Calculated properties

With r2SCAN+rVV10, we obtain for the reaction P-O + HF → P-F + H-O of one molecule with one P-O bond in glassy phosphosilicate network of composition Si32P4O74 with 0.125 P atoms per Si (at one 1.59 Å bond picked for a low product, with the attacked P bonded to 4 O, and the leaving O to 2 P at an angle of 132° to the bond, at the transition state) (remark: the glass is a bond-switching model; other bonds change too; the highest of 2 saddles; the H passes by way of another atom; a higher saddle may lie on the way) a distance between the attacked P and the leaving O of 2.54 Å, a distance of the molecule's fluorine atom from the attacked phosphorus atom of 1.52 Å, a r(F_mol···H_transferred) of 2.77 Å and a distance between the leaving-group oxygen and the transferring hydrogen of 1.71 Å.